compound, symmetry, method, calculated bandgap energy [eV]
Y3GaC, Pm-3m, WC, 0.00
MgCd2HgS4, Pm, WC, 0.97